Ga3 Pt1 Sc2 (space group P3m1) | HISS | D(E) averaged from about 0.2 eV below to about 0.2 eV above E_F: 0.355 states/eV per atom
Zr2Fe2Al (space group Immm) | SevenNet-l3i5 (machine-learned potential) | enthalpy of formation: -0.43 eV atom⁻¹
ordered Cd0.2Hg0.8Se0.6Te0.4 (space group Imm2), +0.8% biaxial strain in the (001) plane | r2SCAN+rVV10 | average volume per atom: 31.3 Å³ per atom
ordered Na0.5Li0.5InSe2 (space group I-4) | LDA (remark: doubtful: it includes the strain energy of another functional's geometry) | enthalpy of formation: -0.78 eV atom⁻¹